compound	functional	remark	thermochemical reaction threshold ΔE(0 K) [eV]
gas-phase dissociative ionization e⁻ + Mo(NMe2)2 → Mo(NMe2) + NMe2⁺ + 2 e⁻	B2GP-PLYP-D3(BJ)//ωB97X-D3(BJ)	not checked against measurements; a ground state's spin is unsure; the ion is taken intact, though it has a lower isomer	12.13
Cl atom elimination from SiCl₂I₂ upon gas-phase electron capture to leave the SiClI₂⁻ anion	r²SCAN-D4//ωB97X-D3(BJ)	not checked against measurements	1.30
Br atom elimination from AsBr₂ upon gas-phase electron capture to leave the AsBr⁻ anion	r²SCAN-D4//ωB97X-D3(BJ)	not checked against measurements	1.40
the gas-phase dissociative electron attachment e⁻ + MoEtCl4 → MoCl4 + C2H5⁻	B2GP-PLYP-D3(BJ)//ωB97X-D3(BJ)	not checked against measurements	1.41